monoclinic ordered Hf0.8Zr0.2S0.8Se1.2 (Cm, No. 8)
functional: LDA
remark: doubtful
electron band mass: 0.52 m_e

Rb2Pt3S4 (Fmmm), neutral Pt vacancy (site 2 of 2), 36-atom cell, from the pure elements
functional: r2SCAN
formation energy E_f: 1.9 eV

orthorhombic In3Pd4MgBa2 (C222, No. 21), Rb(Ba) defect, 1 out of 6
functional: PBEsol
substitution energy E_sub: 1.7 eV

orthorhombic AgYMg2 (Cmcm, No. 63), neutral O(i) defect, pure-element reservoirs, 32-atom supercell
functional: LDA
remark: doubtful: it includes the strain energy of another functional's geometry
formation energy E_f: -5.3 eV